First-principles data

When adsorbed TiCl4 on a hydroxylated monoclinic HfO2(-111) slab with 2.3 terminal OH, 2.3 bridging OH and 2.3 H2O per square nanometre (not dissociated, surface concentration 0.76E14 cm-2) is calculated with r²SCAN+rVV10 (remark: partly dissociated, with a bond stretched by over 18%; a bond of the surface opens), the shortest bond from adsorbate Cl to surface Hf is 2.68 Å, the shortest bond from adsorbate Ti to surface O is 1.69 Å, the d_min(H···Cl) for O-H···Cl hydrogen bonds donated by the surface is 2.19 Å and the maximum change in Ti–Cl bond length upon adsorption is 0.478 Å.